1. PdNiBr6 (space group R-3): DFT-HSE06 (remark: not the ground state) magnetic moment 0.25 μB per atom
2. WNi6Zn (space group P4/mmm): DFT (LDA) volume 10.9 A^3/atom